Simulation summary

With r²SCAN with semicore states, we obtain for a Ga atom (bonded to 4 O at 1.82 to 1.90 Å) in low-density a-InGaZnO4 (ρ = 5.24 g/cm³) (pristine, quenched model 8) (remark: such values missed their lab check; a learned potential made the glass) a nuclear quadrupole coupling constant C_Q of ⁷¹Ga of 15.7 MHz.